Calculated properties

With ωB97M-V/SMD//B3LYP-D4, we obtain for H$_3$PO$_4$ attack on a SiF$_3$-N(CH$_3$)$_2$ cluster representing SiCN with Si–N bond rupture in aqueous medium (3 further explicit waters, etchant at 1 mol/L, associative path) (remark: this method missed its lab check; the change with temperature is unreliable; another path, with a much lower barrier, may be taken instead; rough, as its top isn't a saddle; ωB97M-V's Si-N barriers are far below those from measured etch rates) a Gibbs free energy barrier at 80 °C (largest rise from the reactants or any preceding minimum) of 66.1 kJ/mol, a log₁₀(k$_{TST}$/s⁻¹) per bond (80 °C, [etchant] = 1 M) of 3.1, a Gibbs free energy barrier at 160 °C (largest rise from the reactants or any preceding minimum) of 64.5 kJ/mol and a log₁₀(k$_{TST}$/s⁻¹) per bond (160 °C, [etchant] = 1 M) of 5.2.
Calculations on Si–O bond cleavage in water of the SiON model cluster Si(NH$_2$)(OH)$_2$–OSiH$_3$ by HF$_2$⁻ accompanied by NH$_4$⁺ (3 further explicit waters, etchant at 1 mol/L, its parts already together, associative path) with ωB97M-V/SMD//B3LYP-D4 (remark: this method missed its lab check; the change with temperature is unreliable; probably overstates the barrier, as another protonated group would leave first; a lower path may exist) yield a Gibbs free energy barrier at 80 °C (largest rise from the reactants or any preceding minimum) of 57.5 kJ/mol and a log10(k$_{Eyring}$/s⁻¹) per bond at 80 °C with 1 mol/L pre-associated etchant of 4.4.